Simulation summary

Compound  Symmetry  Method  Result
BiF3  P6_3/mmc, no. 194  HSE03  electron band mass 1.83 m0
Co5MoNiTa  P4/mmm, no. 123  r2SCAN  volume per atom 12 Å^3/atom